Calculated properties

Mg₂Pb₂SSe₂Te in No. 2 by r2SCANh (remark: doubtful: it includes the strain energy of another functional's geometry) → energy relative to the composition-weighted average of MgPbSSe and MgPbTeSe in their C2/m forms 27.09 meV atom⁻¹